Calculated properties

## the transition state of the gas-phase ligand exchange RhF6 + Zn(C2H5)2 → Rh(C2H5)F5 + Zn(C2H5)F, quartet path, step 2 of 2
ωB97X-D3(BJ) results
Mayer bond order of the longer additional F-Zn bond between the two reactants: 0.32
sum of Hirshfeld charges on the atoms of the first reactant: -0.86 e
total spin population on the atoms of the first reactant: 1.13